Crystal & System & Theory & Remark & Result \\
\hline
Si(100)-(2×1), with one H on each dimer atom & surface Si atom (bonded to H and 2 Si, and to F of the adsorbate; 0.1 Å above the adsorbate-free surface's top heavy atom) beside reacted hexafluorobutadiene (split into C4F5 (on Si) and F (on Si)), coverage 0.85 per nm² & PBEsol ΔSCF on r2SCAN+rVV10 geometries & its lab check passed, but had no case like this; other products may be lower & core-level Si 2p3/2 binding energy (from the vacuum level of the adsorbate-free surface, calibrated to one measured line) 105.26 eV; core-level Si 2p3/2 binding-energy shift (relative to the substrate's own line) 1.27 eV \\
α-quartz SiO2(0001) with 9.7 F per nm² & - & PBEsol ΔSCF on r2SCAN+rVV10 geometries & its lab check passed, but had no case like this & core-level Si 2p3/2 binding energy (interior line, about 5 Å deep, from the vacuum level, calibrated to one measured line) 109.40 eV; core-level O 1s binding energy (interior line, about 5 Å deep, from the vacuum level, calibrated to one measured line) 538.93 eV \\
pristine (010) facet of Pnma NiSi (smallest lattice constant b) & surface Si atom (bonded to 4 Ni and Si, and to Mo of the adsorbate; 0.2 Å below the adsorbate-free surface's top heavy atom) beside reacted MoCl5 (split into Cl4Mo (on Ni and Si) and Cl (on Si)), adsorbate coverage of 0.89 per nm² & RPBE ΔSCF on r2SCAN+rVV10 geometries & its lab check passed, but had no case like this; the thin slab distorts; the surface is metastable, as it has a lower form; other products may be lower & core-level Si 2p3/2 binding energy (from the Fermi level, calibrated to one measured line) 99.05 eV; core-level Si 2p3/2 binding-energy shift (relative to the substrate's own line) -0.63 eV \\